DFT results

## a-InGaZnO4 (low density, 4.75 g/cc), Zn atom (bonded to 3 O and 1 H; to 4 O without the defect; 1.63 Å from the defect) at an O vacancy holding one H (charge -1; as H on metal; the missing O was bonded to 1 In, 1 Ga and 1 Zn; nearest metals Zn at 1.6 Å, Ga at 2.0 Å, In at 2.5 Å, Ga at 3.2 Å and Zn at 3.7 Å)
HSE06 on r2SCAN geometries results
remark: such values missed their lab check; a learned potential made the glass; metals trap two of the electrons, and in HSE06 such forms are almost never as stable as charge +1
C_Q(⁶⁷Zn): -20.8 MHz